formula; space group; method; remark; ε∞ (isotropic average); long-wavelength index of refraction (isotropic average)
Li4Br2IClF4; Amm2; DFT (PBEsol); doubtful; 3.096; 1.760
Ag2ScGaSSe3; P1; DFT (PBEsol); -; 8.083; 2.843